DFT results

1. silicon (001) (clean, 2x1 reconstruction), band of the rock of SiH2 bonded to Cl and Si (mixed with the motion of the slab's own bonds; one mode per cell) at the reacting site after the step SiH3Cl(g) → SiH2Cl* + H* (at the two atoms of one dimer (bare Si and bare Si)), computational cell 2.4 nm² in area: r²SCAN+rVV10 (remark: not checked against measurements; this method's intensities are noisy on Si and Ge, and weak ones by twofold or more; the product may have lower forms) per-cell infrared absorption intensity for light polarized normal to the surface 1.7 km/mol
2. amorphous SiO2 surface model (OH coverage = 4.1 nm⁻²), band of the O-H stretch of OH bonded to Si (one mode per cell) at the reacting site before the step O-H* + SiMe3(OEt) → O-SiMe3* + EtOH, computational cell 1.5 nm² in area: PBEsol (remark: not checked against measurements; one small patch, and a learned potential made the glass; rough, from few k-points) total in-plane IR intensity per cell (both components added) 140 km/mol